DFT results

When an isolated pair of neutral Cu and Ru atoms (lowest electronic state found, spin-unrestricted) is calculated with scalar-relativistic MP2 (remark: less sure, as one determinant describes the pair poorly; unlike r2SCAN's), the net number of unpaired spins (1 Å apart) is 3.
When an isolated pair of neutral Na and Sn atoms (lowest electronic state found, spin-unrestricted) is calculated with scalar-relativistic LDA (remark: unlike r2SCAN's), the net number of unpaired spins (1.1 Å apart) is 1.
We ran scalar-relativistic r2SCAN on the Si + Cs system (two neutral atoms in free space) (lowest-lying state found, unrestricted orbitals) and found that its net number of unpaired spins (1.2 Å apart) is 1, its net number of unpaired spins (1.3 Å apart) is 1, its net number of unpaired spins (1.4 Å apart) is 1, its net number of unpaired spins (1.5 Å apart) is 1, its net number of unpaired spins (1.6 Å apart) is 1 and its net number of unpaired spins (1.8 Å apart) is 1.
When an isolated pair of neutral B and Kr atoms (lowest electronic state found, spin-unrestricted) is calculated with scalar-relativistic r2SCAN, the net number of unpaired spins (0.4 Å apart) is 3, the net number of unpaired spins (0.45 Å apart) is 3, the net number of unpaired spins (0.5 Å apart) is 3, the net number of unpaired spins (0.6 Å apart) is 3, the net number of unpaired spins (0.7 Å apart) is 3 and the net number of unpaired spins (0.8 Å apart) is 1.